DFT results

TaNb₃O₁₀ (space group #6) by revPBE (remark: doubtful: it includes the strain energy of another functional's geometry) -> mixing energy relative to Ta₂O₅ and Nb₂O₅ in the Pbam structure 0.864 meV atom⁻¹